The Zn_C defect in diamond (C) (charge 0, spin 1, about C2v symmetry, nucleus: Zn with 4 C at 1.78 to 1.84 Å, part of the defect, 1.84 Å from the atom with the most spin) was studied in DFT-HSE06 (remark: the isotropic part lacks core polarization), where its isotropic hyperfine coupling constant of ⁶⁷Zn equals -45.1 MHz and its axial hyperfine parameter b(⁶⁷Zn) (where A∥ = a + 2b) equals -11.7 MHz. Ag_Zn–Mg_Zn in ZnO (charge 0, spin 1/2, about C1 symmetry, nucleus: Zn with 4 O at 1.96 to 1.99 Å, 3.06 Å from the atom with the most spin) was studied in PBEsol on HSE06 geometries (remark: the isotropic part lacks core polarization), where its isotropic hyperfine coupling constant of ⁶⁷Zn equals -4.66 MHz and its axial hyperfine parameter b(⁶⁷Zn) (where A∥ = a + 2b) equals 0.96 MHz. Within r2SCAN on HSE06 geometries, Y on Al's site next to Zn on Al's site in wurtzite AlN [P63mc] (charge +1, spin 1, about C1 symmetry, nucleus: Zn with 4 N at 1.93 to 2.19 Å, part of the defect, 1.96 Å from the atom with the most spin) (remark: the isotropic part lacks core polarization) is found to have an isotropic hyperfine coupling constant of ⁶⁷Zn of -40.6 MHz and an axial hyperfine parameter b(⁶⁷Zn) (where A∥ = a + 2b) of 2.05 MHz.